{"compound": "cubic NbN", "space_group": "Fm3̄m, cubic", "system": "uniaxial tension along [111] superimposed on a constant hydrostatic tensile stress of 2 GPa, other stress components relaxed, stress and strain relative to the hydrostatic state", "method": "DFT-r2SCAN", "remark": "in r2SCAN the structure is unstable, or nearly so, even before it's strained", "interatomic distance of the most elongated Nb-N neighbor pair at 42.5% strain in tension [Å]": 2.457, "interatomic distance of the most elongated Nb-N neighbor pair at 45% strain in tension [Å]": 2.480, "interatomic distance of the most elongated Nb-N neighbor pair at 47.5% strain in tension [Å]": 2.502, "interatomic distance of the most elongated Nb-N neighbor pair at 50% strain in tension [Å]": 2.525, "interatomic distance of the most elongated Nb-N neighbor pair at 52.5% strain in tension [Å]": 2.548, "interatomic distance of the most elongated Nb-N neighbor pair at 55% strain in tension [Å]": 2.571}